DFT results

* wurtzite GaN containing 33.3 at.% gadolinium relative to total cations, (0001) film, in-plane biaxial strain +2%, a single quasi-random Ga32Gd16N48 configuration, best (lowest) unconstrained path found for reversing P in 48 f.u.: r2SCAN (remark: not checked against measurements) polarization reversal barrier 45.4 meV per formula unit
* the transition state of the gas-phase protolysis Pt(OH)F5 + H2O → Pt(OH)2F4 + HF, triplet path, step 2 of 2: ωB97X-D3(BJ) r_H–F (bond formed during the reaction) 0.95 Å, Mayer bond index of the H-F bond that the reaction creates 0.87
* β-Si3N4(0001) surface with 6.0 OH/nm² and 6.0 NH/nm², ordered monolayer of the silanetriol C7H10O3Si (O-H* + R-Si(OH)3 → O-Si(OH)2R* + H2O, R = benzyl): rev-vdW-DF2 (remark: this kind of calculation missed its lab check; the silanes aren't cross-linked) more stable of the coverages 2 and 4 by energy per molecule 2.00 molecules/nm²
* initially bare α-Al2O3(1-102), after replacing 4.1 O per nm² by 2 Br each, removal of one surface atom as AlBr3(g), 1.22 nm² cell: rev-vdW-DF2//r2SCAN+rVV10 (remark: not checked against measurements; a rebuilt layer, which a real surface needn't reach; an upper bound) removal energy of the most easily removed site found, with surface species providing any ligands 2.92 eV
* Nb2N (space group P-31m), Be migration by the interstitial mechanism: PBEsol on r2SCAN geometries (remark: not checked against measurements) migration barrier within the (001) plane 2.05 eV, migration barrier in all three dimensions 3.03 eV, formation energy of the highest transition state for Be migration, referenced to bulk Be 4.09 eV
* Mg substituting for one Mo atom at a depth of 2.4 Å in Si-terminated hexagonal MoSi2(10-11): rev-vdW-DF2 (remark: this method missed its lab check on pure metals; metastable, as a structure with a displaced host atom lies lower) reaction energy ΔE for host + Mg(s) → Mg-substituted host + Mo(s) 2.32 eV, E_seg (vs. equivalent site 4.6 Å deep, negative when this site is preferred) -0.24 eV
* amorphous indium gallium zinc oxide with an atomic ratio of In:Ga:Zn = 1:2:1, O atom (bonded to 1 In and 2 Ga; 2.57 Å from the defect) at an O vacancy holding one H (charge +1; as H on metal; the missing O was bonded to 1 In and 2 Ga; nearest metals Ga at 1.7 Å, In at 2.7 Å, Ga at 2.9 Å, Ga at 3.0 Å and Zn at 3.1 Å): HSE06 on r2SCAN geometries (remark: such values missed their lab check; a learned potential made the glass) electric quadrupole coupling constant C_Q of the O-17 nucleus 5.85 MHz
* monoclinic ZrO2 (space group P21/c), C on O's site next to F on O's site, charge 0, spin 1/2, on the O site with 4 Zr at a mean 2.21 Å and the O site with 3 Zr at a mean 2.09 Å, about C1 symmetry, nucleus: Zr with 6 O at 2.07 to 2.33 Å and 1 C at 2.20 Å, 2.2 Å from the atom with the most spin: DD-PBE0 on HSE06 geometries (remark: this charge is never the stable one; the sign means little, as η is near 1) C_Q(⁹¹Zr) -31.5 MHz
* clean rutile GeO2 (110) surface, ordered monolayer of the sulfonic acid C12H26O3S (R-SO3H → RSO3* + H*, R = dodecyl, H* on a surface anion), 4.2 molecules/nm², 3 per cell: rev-vdW-DF2 (remark: this kind of calculation missed its lab check; sensitive to the slab's thickness; such changes were mostly too negative; not every molecule is bonded to the surface) work function change upon coating (vacuum level shift, no band bending) -1.20 eV
* InP, (P_In + P_In) complex, charge +2, Cs symmetry, local vibrational mode: the 8th highest of 12 found about its light atoms, in a phonon gap: r2SCAN (remark: the defect has a further local mode, which wasn't calculated; further local modes may be missing; may depend on the cell's size and k-points) mode KE fraction on a P neighbor at 2.28 Å from the defect P (lower value of 2 such neighbors) 0.05, fraction of the mode's kinetic energy on one P atom 2.29 Å from the defect P (larger fraction of 2 such atoms) 0.03, mode KE fraction on a P neighbor at 2.29 Å from the defect P (lower value of 2 such neighbors) 0.03
* 3L-WS2 with AbA/BaB/AbA stacking order, stacking listed bottom to top, anions in uppercase: rev-vdW-DF2 (remark: not checked against measurements; this method probably binds layers somewhat too strongly) interlayer binding energy per interface 22.77 meV Å⁻²
* second transition state of F⁻ attack on the Y2O3 model cluster YCl2(H2O)-OY(OH)2(H2O) in aqueous solution (Y–O cleavage pathway), 3 further explicit waters, etchant at 1 mol/L, a path on which the metal first binds the new group; at this point: Y-O breaks and H transfer: B3LYP-D4/C-PCM distance between the central Y and the leaving O 2.697 Å, imaginary frequency magnitude 664 cm^-1
* H-covered GaN(000-1) surface, reaction GeH4(g) + H* → GeH3* + H2(g) (exchange with a surface group; the molecule's Ge atom gives one of its own H atoms to the leaving group, and takes the surface's) at a surface N atom, three out of four top-layer atoms carry H, 1.05 nm² simulation cell: transition-state theory on HSE06-D3(BJ)//r2SCAN+rVV10 (remark: not checked against measurements; a lower path may exist) common logarithm of the barrier-crossing frequency per free site, in s⁻¹, from the gas at 1 Torr and 700 °C -5.8, common logarithm of the barrier-crossing frequency per free site, in s⁻¹, from the gas at 1 Torr and 900 °C -3.5, common logarithm of the barrier-crossing frequency per free site, in s⁻¹, from the gas at 1 Torr and 1100 °C -1.7, log10 of the rate constant in s⁻¹ from an intermediate at 700 °C -1.8, log10 of the rate constant in s⁻¹ from an intermediate at 900 °C 1.0, log10 of the rate constant in s⁻¹ from an intermediate at 1100 °C 3.0
* H interstitial near the Al2O3/Al0.25Ga0.75N(0001) interface, a-Al2O3 on Ga-face Al0.25Ga0.75N(0001), interface 1, 5.1 Å into the a-Al2O3, 1 O neighbours for q = +1, 2 Al for q = -1: TASK (remark: one site in one model; its depth differs with its charge; the same calculation in HSE06 missed its lab check) E(+1/-1) − E_V, with E_V of Al0.25Ga0.75N 2.67 eV
* amorphous Ga-Zn oxide (Ga:Zn = 1:5), O atom (bonded to 1 Ga and 3 Zn; 2.80 Å from the defect) at an O vacancy with one H 2.4 Å away (charge -1; as H on metal; the missing O was bonded to 4 Zn; the metals nearest to the vacant site are Zn at 1.6 Å, Zn at 1.6 Å, Zn at 1.8 Å, Zn at 2.3 Å and Zn at 3.2 Å): LAK on r2SCAN geometries (remark: such values missed their lab check; a learned potential made the glass; the structure isn't a minimum in HSE06; it may ionize in a larger cell; metals trap two of the electrons, and in HSE06 such forms are almost never as stable as charge +1; the sign means little, as η is near 1) electric quadrupole coupling constant C_Q of the O-17 nucleus -2.53 MHz
* cubic diamond (C), (As_C + C_i) complex, charge +2, spin 1/2, about Cs symmetry, nucleus: C with 3 C at 1.31 to 1.40 Å, part of the defect, 1.31 Å from the atom with the most spin: DD-PBE0 on HSE06 geometries isotropic ¹³C hyperfine coupling constant -22.7 MHz, dipolar part of the ¹³C hyperfine interaction, (A∥ − A_iso)/2 -2.45 MHz, integrated spin magnetization in the atom's Voronoi volume 0.002 electrons
* Rh(CH2CHCH2)(CO)2 adsorbed on the mixed aluminum/rhodium-terminated (110) face of RhAl already covered with 7.9 hydrogen atoms per square nanometer, in-plane cell area 1.01 nm²: RPBE//rev-vdW-DF2 (remark: the same calculation in rev-vdW-DF2 missed its lab check on clean surfaces) E_ads (negative if bound) -0.63 eV, coverage-induced change in adsorption energy from the clean surface (positive if weaker) 0.84 eV
* La/W co-substituted Pca2₁ ZrO2 (La on 6.25% of cation sites, W on 3.12% of cation sites), zero stress, single Zr29La2WO64 SQS cell, homogeneous polarization switching with polar and spacer layers interchanged: r2SCAN (remark: the same calculation in r2SCAN+rVV10 missed its lab check; real films switch at far lower fields) intrinsic coercive field for forward switching, from the steepest slope of the energy path 6.1 MV/cm, intrinsic coercive field from the maximum slope of the switching path, backward 6.8 MV/cm
* otherwise H-covered Si(001) with a (2×1) reconstruction, reaction SiCl4(g) → SiCl3* + Cl* (dissociative adsorption) at neighbouring atoms of two dimers in one row (bare Si and bare Si), A = 2.36 nm² per surface cell: r2SCAN+rVV10 (remark: this method missed its lab check on barriers) surface reaction barrier from the adsorbed reactant, E_act 0.46 eV, apparent activation energy (TS relative to the separated reactants) 0.09 eV, reverse reaction barrier 2.71 eV, overall activation energy, largest rise from any state to a later one 0.46 eV
* Ge_3≡Ge• plus OH near the Ge(001) interface with HfO2, 0.6 Å from the bottom HfO2/Ge(001) interface (interface 2), on the Ge side: HSE06 (remark: one site in one model; one charge is only metastable; a lower structure may be missing; the passivant also bonds to other atoms; the passivant doesn't stay bonded at the defect; the defect moves or rebonds away from this site; a nearby site is lower; a lower state of another sort isn't counted; its depth differs with its charge; this method missed its lab check) thermodynamic charge-state transition energy (0/-2) from the top of the germanium valence band 1.05 eV
* volume diffusion of fluorine in ruthenium: PBEsol (remark: the same calculation in r2SCAN missed its lab check) relative stability of substitutional F (energy above the lowest-energy F state there) 0.00 eV, energy of the F interstitial relative to the lowest-energy F configuration there 1.48 eV
* Si2N2O, N knock-on, sinoite structure, c < b < a, PKA bonded to 3 Si, 200-atom supercell, 0 K, recoil along [-0.17 1 -0.64], 54° from the direction to a bonded neighbor, impact parameter 1.4 Å with the Si atom 1.0 Å ahead, single trajectory, PKA energy 17.2 eV: r2SCAN molecular dynamics PE at 27.66 fs, referenced to the perfect lattice 11.94 eV, PE at 39.22 fs, referenced to the perfect lattice 13.57 eV, PE at 58.4 fs, referenced to the perfect lattice 14.31 eV, PE at 86.47 fs, referenced to the perfect lattice 13.67 eV, PE at 132.08 fs, referenced to the perfect lattice 12.81 eV, PE at 195.24 fs, referenced to the perfect lattice 12.04 eV
* reaction MoO2(acac)2* → MoO2(acac)* + acac* on Mo(110) precovered with 4.6 H per nm², 1.75 nm² cell, acac: acetylacetonate: r2SCAN+rVV10//rev-vdW-DF2 (remark: the same calculation in rev-vdW-DF2 missed its lab check on clean surfaces' barriers; the barrier may be too high, as the path starts above the reactants' lowest state; only an estimate, as no saddle converged; further bonds break past the saddle) transition-state energy relative to the gas-phase reactant -5.51 eV, difference in gas-referenced transition-state energy between the covered and clean surfaces (covered − clean) 1.07 eV
* P on Si's site with added H near the interface of nitrided SiO2 on 4H-SiC(11-20), site 2.2 Å into 4H-SiC from slab interface 1: HSE06 (remark: one site in one model; its depth differs with its charge) spin-only total magnetic moment of the supercell, charge state 0 0.00 μ_B